Relaxed structures from a DFT study of the aqueous cleavage of the Hf-O bond of Hf(OH)3-OHf(OH)3 (a cluster model of HfO2) by F⁻; 2 further explicit waters

They can include metastable forms and fragments. Learned potentials proposed many of the starting structures.

The reactants' complex (1 F, 10 H, 2 Hf and 9 O atoms, charge -1, singlet), relaxed in B3LYP-D4 in a continuum of water:
22
pbc="F F F"
O 1.474 0.749 1.702
Hf -0.478 0.143 1.84
O -1.193 1.818 2.712
O -1.266 -1.025 3.308
O -1.244 0.327 0.023
Hf -0.676 0.559 -1.873
O 1.535 0.418 -1.061
O -2.465 0.746 -2.799
O -0.132 -1.193 -2.719
F 1.748 -2.128 -0.941
O -0.055 2.399 -2.471
O 0.366 -1.875 1.126
H 1.743 1.602 2.075
H -1.199 2.699 2.315
H -1.377 -1.983 3.247
H 1.621 0.709 -0.12
H -3.21 0.135 -2.723
H 0.536 -1.72 -2.228
H 0.872 2.673 -2.471
H 0.701 -2.487 1.798
H 1.758 -0.561 -1.028
H 0.94 -2.004 0.288

The products' complex (1 F, 10 H, 2 Hf and 9 O atoms, charge -1, singlet), relaxed in B3LYP-D4 in a continuum of water:
22
pbc="F F F"
O 2.001 -0.306 -0.424
Hf 0.818 -1.676 -1.237
O 1.831 -3.346 -0.717
O 0.987 -2.08 -3.215
O -0.435 0.104 -1.916
Hf -0.717 1.517 1.759
O -0.791 2.028 -0.276
O -1.762 -0.15 1.442
O 1.332 1.497 1.537
F -0.429 1.2 3.748
O -1.806 3.159 2.287
O -0.912 -2.159 -0.259
H 1.782 0.348 0.285
H 2.272 -3.515 0.126
H 0.814 -1.407 -3.887
H -0.329 2.815 -0.599
H -1.475 -0.88 0.843
H -1.287 -0.083 -2.337
H -2.221 3.681 1.586
H 1.871 1.381 2.332
H -0.588 0.888 -1.266
H -0.955 -3.016 0.188

An intermediate (1 F, 10 H, 2 Hf and 9 O atoms, charge -1, singlet), relaxed in B3LYP-D4 in a continuum of water:
22
pbc="F F F"
O -0.006 -2.016 2.846
Hf 0.469 -0.316 1.767
O 1.67 -1.567 0.565
O 0.099 0.824 3.449
O -0.986 0.008 0.484
Hf -1.169 0.365 -1.501
O 0.611 1.777 -1.13
O -2.502 -1.089 -1.988
O 0.5 -1.209 -1.724
F -0.582 0.772 -3.412
O -2.519 1.866 -1.38
O 1.766 1.226 1.136
H -0.336 -1.978 3.755
H 1.8 -2.498 0.793
H -0.221 0.45 4.28
H 1.256 1.891 -1.843
H -2.246 -2.017 -2.078
H 1.147 -1.096 -2.436
H -2.824 2.385 -2.136
H 1.021 -1.409 -0.871
H 1.132 1.633 -0.267
H 1.919 2.002 1.692

An intermediate (1 F, 10 H, 2 Hf and 9 O atoms, charge -1, singlet), relaxed in B3LYP-D4 in a continuum of water:
22
pbc="F F F"
O -0.065 -0.535 -2.268
Hf -1.509 -1.092 -0.897
O -3.337 -0.187 -0.763
O -2.197 -2.654 -1.969
O -0.852 0.724 0.144
Hf 1.002 1.345 1.116
O 1.822 0.638 -0.926
O 1.032 -0.61 1.816
O 0.229 2.146 2.814
F 0.688 3.128 0.173
O 2.969 1.694 1.503
O -0.836 -2.183 0.639
H 0.153 -1.137 -2.994
H -4.103 -0.622 -1.162
H -2.846 -2.778 -2.672
H 2.636 0.113 -0.92
H 1.85 -1.009 2.144
H 0.112 1.618 3.616
H 3.707 1.507 0.908
H -0.136 -1.713 1.165
H 1.155 0.148 -1.512
H -1.474 1.461 0.047
